{"formula": "(001) ordered Si0.5Ge0.5 surface", "sg": "No. 12", "case": "6.7 Å film, hydrogen-capped", "xc": "DFT (PBEsol)", "remark": "doubtful: the cell's symmetry or starting geometry may have kept it from a lower structure", "calculated bandgap [eV]": 1.54, "expt.": "Si0.5Ge0.5 (alloy, amorphous): optical gap = 1.43 eV (film, hydrogenated a-Si,Ge:H, about 50 at.% Ge, magnetron sputtered, Tauc plot)"}
{"formula": "211 MAX phase Ta2AlC", "case": "Li substitutional on Ta (Li_Ta), 1 in 16", "xc": "HSEsol", "DOS within ~0.4 eV of EF [states/eV per atom]": 0.237}
{"formula": "Al4Si2SeS", "sg": "No. 82", "xc": "DFT-LDA", "V/N [Å³/atom]": 22.0}
{"formula": "In3Al2NP4", "sg": "Cm", "case": "neutral P vacancy (next to 2 Al and 2 In), 30-atom cell", "xc": "HSE06 hybrid DFT", "remark": "doubtful", "calculated maximum gap around the Fermi energy [eV]": 0.546}